Simulation summary

chalcopyrite ZnGeP2 (I-42d), Ir substituting for Zn, 1 in 8 | TM (remark: doubtful) | M_tot per cell 0.177 μ_B | maximum local spin moment 0.048 μ_B
CsCl-type potassium fluoride, substitutional oxygen on the fluorine site, site fraction 1/16 | AM05 | M_tot per cell 1 μ_B | maximum local spin moment 0.907 μ_B
trigonal ordered Cd₀.₁₂₅Zn₀.₈₇₅O (#156), neutral missing zinc atom (site 6 of 7), calculated in a cell of 64 atoms | r2SCAN+D4 (remark: doubtful: the moment doesn't fit the electron count, so bands are partly filled on this k-mesh) | M_tot per cell 1.687 μ_B | maximum local spin moment 0.348 μ_B
trigonal VBr₂ (vanadium dibromide) (#164), neutral interstitial helium, calculated in a cell of 27 atoms | rVV10 (remark: not the ground state) | M_tot per cell 27 μ_B | maximum local spin moment 2.692 μ_B
trigonal W₂CrS₄Se₂ (#156), neutral missing sulfur atom (site 3 of 4), calculated in a cell of 36 atoms | rVV10 | M_tot per cell 0.000 μ_B | maximum local spin moment 0.859 μ_B
monoclinic Tl₂PbZrS₄ (#15), neutral zirconium-on-lead antisite, calculated in a cell of 32 atoms | optB88-vdW (remark: doubtful: the moment doesn't fit the electron count, so bands are partly filled on this k-mesh) | M_tot per cell 1.888 μ_B | maximum local spin moment 0.675 μ_B
tetragonal SnTiO₃, substitutional aluminum on the tin site, dopant: Al, 25% | LDA (remark: doubtful) | M_tot per cell 0.123 μ_B | maximum local spin moment 0.030 μ_B
Ni2SiO4 (Fd-3m), Li substituting for Ni, 1 in 8 | r2SCAN+rVV10 | M_tot per cell 13.06 μ_B | maximum local spin moment 1.638 μ_B
TiMoSTe3 (P3m1), neutral S-on-Mo antisite, 54-atom cell | r2SCAN+rVV10 (remark: doubtful) | M_tot per cell 0.258 μ_B | maximum local spin moment 0.334 μ_B
GdTaO4 (P2/c), Re substituting for Ta, 1 in 4 | r2SCAN | M_tot per cell 30 μ_B | maximum local spin moment 6.763 μ_B
CsOsNO3 (Pnma), P substituting for O (3-fold site), 1 in 12 | GAM | M_tot per cell 1 μ_B | maximum local spin moment 0.415 μ_B
Cu6TaVTe8 (P-4m2), neutral Te-on-Cu antisite (site 1 of 3), 32-atom cell | vdW-DF-C09 | M_tot per cell 1 μ_B | maximum local spin moment 0.667 μ_B
monoclinic MgZrNb₂O₈ (#5), neutral magnesium-on-niobium antisite (site 2 of 2), calculated in a cell of 24 atoms | r2SCAN | M_tot per cell 3 μ_B | maximum local spin moment 0.763 μ_B
triclinic InGa₆As₄Sb₃ (#1), neutral antimony-on-gallium antisite (site 2 of 6), calculated in a cell of 28 atoms | PBEsol (remark: doubtful) | M_tot per cell 0.217 μ_B | maximum local spin moment 0.031 μ_B
orthorhombic PbFe₂HfO₆ (#38), neutral missing oxygen atom (next to 2 Fe and 1 Hf), calculated in a cell of 30 atoms | BEEF-vdW (remark: not the ground state) | M_tot per cell 28 μ_B | maximum local spin moment 3.894 μ_B
K2LiAs (Cmcm), neutral K vacancy, 32-atom cell | DD-r2SCANH (remark: doubtful) | M_tot per cell 1 μ_B
tetragonal MgSe (magnesium selenide) (#136), substitutional arsenic on the selenium site, site fraction 1/16 | r2SCAN | M_tot per cell 1 μ_B | maximum local spin moment 0.444 μ_B
triclinic LiMnPO₅ (#2), neutral missing manganese atom (site 2 of 2), calculated in a cell of 32 atoms | HSE06 (remark: doubtful: a reported test of magnetic order or of stability may not show what is said of it) | M_tot per cell 1 μ_B
monoclinic ordered Sn₀.₁Ge₀.₃Si₀.₆ (#8), neutral missing silicon atom (site 5 of 6), calculated in a cell of 30 atoms | mBJ (remark: doubtful) | M_tot per cell 0.150 μ_B | maximum local spin moment 0.026 μ_B
ScIn2N3 (P-3m1), Mg substituting for Sc, 1 in 4 | r2SCAN (remark: doubtful) | M_tot per cell 0.249 μ_B | maximum local spin moment 0.042 μ_B
Sr2TiCrO6 (Fm-3m), N substituting for O, 1 in 24 | HSE06 | M_tot per cell 7 μ_B | maximum local spin moment 1.766 μ_B
ScIn2AlN4 (Amm2), Mg substituting for Sc, 1 in 4 | r2SCAN | M_tot per cell 1 μ_B | maximum local spin moment 0.126 μ_B
tetragonal strontium molybdate(VI), substitutional hydrogen on the oxygen site, dopant: H, 12.5% | r2SCAN+SOC | M_tot per cell 0.998 μ_B | largest single-atom μ_orb (magnitude) 0.016 μ_B
CuInHf2O6 (R3), neutral Cu vacancy, 70-atom cell | r2SCAN+rVV10 | M_tot per cell 1 μ_B | maximum local spin moment 0.156 μ_B